Simulation summary

Task: estimate the r²SCAN+U result for V4O5F7 (P1).
Answer: electron effective mass for density of states calculations 3.3 mₑ, effective DOS N_c (T = 300 K) 1.5e+20 cm^-3, CB1–CB2 separation within the CBM spin channel 0.22 eV, ΔE from CBM to opposite-spin CBM 0.32 eV, effective mass (holes) 17 mₑ and effective hole mass for density of states calculations 16 mₑ

Q: What does r²SCAN+U give for barium cobalt titanium oxide (Ba4CoTi2O10) (Cmce)?
A: The electron effective mass for density of states calculations is 12 mₑ, the effective DOS N_c (T = 300 K) is 1.1e+21 cm^-3, the CB1–CB2 separation within the CBM spin channel is 0.00 eV, the ΔE from CBM to opposite-spin CBM is 0.31 eV, the effective mass (holes) is 11 mₑ and the effective hole mass for density of states calculations is 6.9 mₑ.